Computed values

Q: What does r2SCAN+rVV10//rev-vdW-DF2 give for solid Mo(C5H5)(CO)3H (molecular crystal, space group P21/c, 4 formula units per primitive cell) (remark: the same calculation in rev-vdW-DF2 missed its lab check on differences between like compounds; melting and decomposition are ignored)?
A: The log10 of the 0 °C saturation vapor pressure in Pa is -1.1, the log10 of the 25 °C saturation vapor pressure in Pa is 0.3, the log10 of the 50 °C saturation vapor pressure in Pa is 1.5, the log10 of the 100 °C saturation vapor pressure in Pa is 3.3 and the T$_{sub}$(P$_{vap}$ = 1 Torr) is 339 K.

Q: What does DFT-r2SCAN give for the polar Pca2₁ phase of HfO$_2$ with 18.8 cat.% Lu and compensating vacancies on 4.69% of O sites (zero external stress, random alloy modelled by one Hf$_{26}$Lu$_6$O$_{61}$ SQS) (remark: not checked against measurements; the polar phase is strongly distorted; a more distorted form of the stress-free polar phase is lower)?
A: The bulk modulus (Voigt–Reuss–Hill average) is 206 GPa and the arithmetic mean of the Voigt and Reuss shear moduli is 88 GPa.

Q: What does DFT-r2SCAN give for Al at the Zn position complexed with Mg at the Zn position (Al$_{\mathrm{Zn}}$–Mg$_{\mathrm{Zn}}$) in InGaZnO$_4$ (space group P2/m) (host with row-type Ga–Zn order, defect in charge state q = +1) (remark: such values missed their lab check, which had only other elements)?
A: The initial-state Ga 2p ΔBE referenced to the defect-free host (1 atom, distance to defect center 4.3 Å, algebraic maximum over 3 nonequivalent sites at that distance) is 0.52 eV.

Q: What does DFT-r2SCAN give for an O atom (bonded to 1 In, 1 Ga and 1 Zn; to 2 In, 1 Ga and 1 Zn without the defect; 2.85 Å from the defect) at an O vacancy (charge 0; the missing O was bonded to 3 In and 1 Ga; nearest metals In at 1.4 Å, Ga at 2.1 Å, In at 2.3 Å, In at 2.6 Å and Zn at 3.3 Å) in a-InGaZnO (In:Ga:Zn = 3:2:1) (remark: such values missed their lab check; a learned potential made the glass; it may ionize in a larger cell; the sign means little, as η is near 1)?
A: The ¹⁷O quadrupolar coupling constant C_Q is -4.23 MHz and the asymmetry η$_Q$ of the quadrupole coupling tensor is 1.